| crystal | system | method | remark | result |
|---|---|---|---|---|
| O interstitial defect in the vicinity of the orthorhombic Hf0.5Zr0.5O2(100)/a-SiO2 interface | 1.0 Å deep in the amorphous SiO2 measured from interface #2, number of bonds: 1 to O for charge +2 e, 1 to Hf and 1 to Si for charge -2 e | DFT-HSE06 | one site in one model; includes a wider rearrangement of the stack; the defect moves or rebonds away from this site; its depth differs with its charge; this method missed its lab check | trap level Et(+2/-2) referenced to EV of orthorhombic Hf0.5Zr0.5O2 2.37 eV; depth of the (+2/-2) trap level below the conduction band edge of orthorhombic Hf0.5Zr0.5O2 3.20 eV; ε(+2/-2) − E_VBM, a-SiO2 2.84 eV; energy from the +2/-2 transition level up to the amorphous SiO2 CBM 4.63 eV |
| an O vacancy with added 2 H near the interface of orthorhombic Hf0.5Zr0.5O2(100) on amorphous Al2O3 | 0.7 Å into the amorphous Al2O3 from interface 1 | DFT-r2SCAN | one site in one model; the passivant doesn't stay bonded at the defect; the same calculation in HSE06 missed its lab check | trap level Et(+4/+2) referenced to EV of orthorhombic Hf0.5Zr0.5O2 1.80 eV |